Calculated properties

C₁₀H₁₀Cl₂N₂Si [P1̄] by r2SCAN+rVV10 shifted to the HSE06 gap => refractive index at 589 nm in a direction 31° from the a axis 1.67, n (λ = 589 nm, E at 48° to b) 1.92, n (λ = 589 nm, E at 34° to c) 2.12
Rb₄Zr₃Te₁₆ [C2/c] by r2SCAN+rVV10 shifted to the HSE06 gap => n (λ = 589 nm, E at 21° to c) 3.42, refractive index along the b axis at 589 nm 4.05, refractive index at 589 nm in a direction 34° from the a axis 4.70
MnScInSe₃ [P2₁/m] by r2SCAN+rVV10 shifted to the HSE06 gap => n (λ = 589 nm, E at 4° to c) 3.35, refractive index (589 nm, nearly ⊥ bc plane) 3.44, refractive index along the b axis at 589 nm 3.44
CuBe₂GaTe₄ [I4̄2m] by r2SCAN+rVV10 shifted to the HSE06 gap => ordinary index no at 589 nm (E ⊥ c) 3.20, refractive index at 589 nm for light polarized along c 3.16